Calculated properties

With r2SCAN+rVV10, we obtain for CmSbBr₆ in R3, #146 a formation energy of -1.32 eV per atom.
Calculations on monoclinic InGaO₃ with r²SCAN yield a formation energy of -1.97 eV per atom.